DFT results

Crystal & Space group & System & Method & Remark & Result \\
\hline
SiGe7 & P-4m2 & at 4 GPa & GFN1-xTB (tight binding) & - & lowest optical-branch frequency at the BZ center (negative for an imaginary mode) 28.24 cm^-1 \\
Zr$_3$Zn & Pmmm, no. 47 & - & PBEsol & - & lowest optical-branch frequency at the BZ center (negative for an imaginary mode) 110.6 cm^-1; EPC constant λ 0.688; conduction-electron mean free path at room temperature 2.748 nm \\
TaNi$_2$Si$_3$ & P$\bar{4}$m2, no. 115 & - & SevenNet-l3i5 (machine-learned potential) & - & lowest optical-branch frequency at the BZ center (negative for an imaginary mode) 128.0 cm^-1 \\
TiPdAu & I4mm, no. 107 & biaxially strained by -1.5% in the (110) plane, cell otherwise fixed & r2SCAN & - & lowest optical-branch frequency at the BZ center (negative for an imaginary mode) 135.3 cm^-1 \\
Ag2O3 & Fdd2 & -2% biaxial strain in the (100) plane & HSE06 & - & lowest optical-branch frequency at the BZ center (negative for an imaginary mode) 116.8 cm^-1 \\
tantalum phosphide & Pnma, no. 62 & - & HISS & - & lowest optical-branch frequency at the BZ center (negative for an imaginary mode) 95.55 cm^-1 \\
CsRbPb2Br6 & Pmn21 & - & PBEsol & - & lowest optical-branch frequency at the BZ center (negative for an imaginary mode) 18.66 cm^-1; average electronic part of the relative permittivity 4.117; directionally averaged long-wavelength refractive index 2.029 \\
InGa$_3$P$_2$Sb$_2$ & R3m, no. 160 & shear strain of +4.5% between the [11$\bar{2}$0] and [1$\bar{1}$00] directions & SOGGA & - & lowest optical-branch frequency at the BZ center (negative for an imaginary mode) 26.33 cm^-1 \\
Mn$_2$GeS$_4$ & I$\bar{4}$2m, no. 121 & - & SevenNet-l3i5 (machine-learned potential) & doubtful: it relaxed to a cell whose proportions differ from the given one's by over 8% & lowest optical-branch frequency at the BZ center (negative for an imaginary mode) 89.11 cm^-1 \\
Zr$_3$Ga$_5$ & Pmmm, no. 47 & - & r2SCAN & - & lowest optical-branch frequency at the BZ center (negative for an imaginary mode) 84.91 cm^-1 \\
Sr2Sb2O7 & Imma & - & r2SCAN & - & lowest optical-branch frequency at the BZ center (negative for an imaginary mode) 60.38 cm^-1 \\
Pb$_2$Si & I$\bar{4}$m2, no. 119 & - & PBEsol & - & lowest optical-branch frequency at the BZ center (negative for an imaginary mode) 11.16 cm^-1 \\